{"formula": "SrZn3Ga", "sg": "I4mm", "case": "V_Sr[0], 25-site supercell, all Δμ = 0 relative to the elemental phases", "xc": "HSE", "remark": "doubtful: it includes the strain energy of another functional's geometry", "formation energy [eV]": 3.0}
{"formula": "minium (Pb3O4)", "case": "P_O (site 2 of 2), 1 in every 16 substituted", "xc": "mBEEF", "cell spin magnetic moment [μ_B]": 0.999, "highest spin moment of any atom [μ_B]": 0.338}
{"formula": "C54 RuAl2", "case": "(001) face, 8.8 Å thick", "xc": "rSCAN", "work function Φ [eV]": 4.6}
{"formula": "VNCl4", "sg": "P-1", "case": "O_N, 1 in every 6 substituted", "xc": "r²SCAN+D3(BJ)", "cell spin magnetic moment [μ_B]": 1}
{"formula": "Al4N2PAs", "sg": "R3m", "case": "As_Al[0] (site 4 of 4), calculated in a cell of 32 atoms", "xc": "LAK", "DOS near E_F (about ±0.4 eV) [states/eV per atom]": 0.084}
{"formula": "Y4As3Te", "sg": "P63/mmc", "case": "I substituting for Te, 1 in 6", "xc": "BEEF-vdW", "DOS near E_F (about ±0.4 eV) [states/eV per atom]": 0.300}
{"formula": "Cr3C2", "sg": "R-3c", "xc": "r²SCAN", "DOS near E_F (about ±0.4 eV) [states/eV per atom]": 1.035}
{"formula": "HfCrFeAl", "sg": "F-43m", "case": "(110) face, 4.3 Å thick", "xc": "GGA-PBEsol", "work function Φ [eV]": 4.1}
{"formula": "Pd2Te3", "sg": "R-3c", "case": "(10-11) surface, 5.8 Å film", "xc": "MGGAC", "theoretical VBM–CBM gap [eV]": 0.0}
{"formula": "AlB2", "sg": "P6/mmm", "case": "O substituting for B, 1 in 36", "xc": "HSE", "remark": "doubtful", "substitution energy E_sub [eV]": 0.1}
{"formula": "Ta2WMoN4", "sg": "P2/m", "case": "neutral Ta vacancy (site 2 of 2), 32-atom cell", "xc": "r²SCAN", "DOS near E_F (about ±0.4 eV) [states/eV per atom]": 0.343}
{"formula": "InGaSe2", "sg": "P3m1", "case": "neutral Ga vacancy (site 2 of 2), 32-atom cell", "xc": "HSE", "theoretical maximum gap around the Fermi energy [eV]": 0.721, "theoretical occupied-unoccupied gap [eV]": 0.000}
{"formula": "Y2SnTe4", "sg": "C2/m", "case": "(001) face, 13.5 Å thick", "xc": "r²SCAN+D3(BJ)-ATM", "electron affinity χ [eV]": 4.4}
{"formula": "pyrite-type PbO2", "case": "(110) face, 5.7 Å thick", "xc": "GGA-PBEsol", "electron affinity χ [eV]": 6.4}
{"formula": "ordered Si0.5Ge0.3Sn0.2", "sg": "Imm2", "case": "Ge_Sn[0] (next to 2 Ge and 2 Si), 30-site supercell, all Δμ = 0 relative to the elemental phases", "xc": "GGA-PBEsol", "formation energy [eV]": -0.3}
{"formula": "Sc5In2Al", "sg": "I4/mmm", "case": "(100) face, 4.5 Å thick", "xc": "MACE-MPA-0 (machine-learned potential)", "surface energy [J/m2]": 0.9}
{"formula": "Ca3Cu2Zn2P4", "sg": "P-3m1", "case": "Zn_Ca[0] (next to 6 Cu and 6 P), calculated in a cell of 33 atoms", "xc": "HSE", "theoretical occupied-unoccupied gap [eV]": 0.357}
{"formula": "Ge3Sb2Se3Te3", "sg": "P1", "case": "O_i[0], 33-site supercell, all Δμ = 0 relative to the elemental phases", "xc": "rVV10", "formation energy [eV]": -0.7}
{"formula": "CaAlSiO4F", "sg": "C2/c", "case": "Ni_Al, 1 in every 6 substituted", "xc": "PBEsol+U", "cell spin magnetic moment [μ_B]": 3, "highest spin moment of any atom [μ_B]": 2.064}
{"formula": "MnFeSi2", "sg": "Fm-3m", "xc": "r²SCAN-L", "DOS near E_F (about ±0.4 eV) [states/eV per atom]": 0.756}
{"formula": "LaCoBN", "sg": "P4/nmm", "case": "C_B, 1 in every 8 substituted", "xc": "HISS", "DOS near E_F (about ±0.4 eV) [states/eV per atom]": 0.060}
{"formula": "Ni3Ag3Sn2", "sg": "R-3m", "case": "(11-20) face, 10.9 Å thick", "xc": "SCAN+rVV10", "DOS near E_F (about ±0.2 eV) [states/eV per atom]": 0.477}
{"formula": "YWN3", "sg": "C2/m", "xc": "r²SCAN", "mean atomic volume [A^3/atom]": 14}
{"formula": "Ga4AlBN4Bi2", "sg": "Cm", "xc": "optB88-vdW", "DOS near E_F (about ±0.4 eV) [states/eV per atom]": 0.239}